Simulation summary

According to DFT-PBEsol, Mg2Zn5O7 [Cm] (+2.4% equibiaxial strain in (001), other strain components zero) has a hole mass (harmonic mean over directions) of 0.610 m_e, an energy relative to the unstrained cell of 12.27 meV/atom and a mean in-plane stress, positive in tension of 6.902 GPa.
According to DFT (r2SCAN), an isolated sheet of GaSnSbS4 has a hole mass (harmonic mean over directions) of 0.375 m_e.
According to vdW-DF2, pyrochlore Lu2Ti2O7 (under an applied pressure of 8 GPa) (remark: doubtful) has a hole mass (harmonic mean over directions) of 1.179 m_e.
At the DFT-PBEsol level, InBN2 [R3m] shows a hole mass (harmonic mean over directions) of 0.334 m_e.